Computed values

Crystal, Symmetry, System, Theory, Result, experimental value
K4Cu3O4, Immm, -, DFT (r2SCAN), max. atomic moment 0.49 μB; magnetization 0.00 T; energy of the lowest non-ferromagnetic order relative to the ferromagnetic state -43 meV per magnetic atom, -
ThPa4P5, I4/m, -, DFT (r2SCAN), theoretical Eg 0.00 eV, -
Ba2Si5N8, R3m, -, hybrid DFT (HSE06), theoretical smallest valence-to-conduction band separation at the same k-point 3.51 eV, Ba2Si5N8 (Pmn21): optical gap = 4.0 eV (reflection spectrum)
NaLa2TaO6, R3, -, r2SCAN+rVV10, magnetic moment 0.00 Bohr magnetons per atom, -
Pb4SeBr6, Imm2, -, r2SCAN+rVV10, heat of formation -0.96 eV atom⁻¹, -
MgNiSi, Cmcm, spin-paired calculation, DFT (r2SCAN), volume 13.3 Å3/atom, -
FeAuF6, R-3, -, r2SCAN+U, crystal density 5.67 g/cm^3; signed distance to the hull of all other phases (positive above) 88 meV atom⁻¹, -
pyrochlore Hg2Sb2O7, -, -, DFT (r2SCAN), heat of formation -1.18 eV atom⁻¹, -